Calculated properties

Q: What does rSCAN give for Ag8Na3KS6 [Cm] (remark: doubtful: it includes the strain energy of another functional's geometry)?
A: The K2Ag4S3–Na2Ag4S3 mixing energy (C2/m endmembers as reference) is 4.51 meV/atom.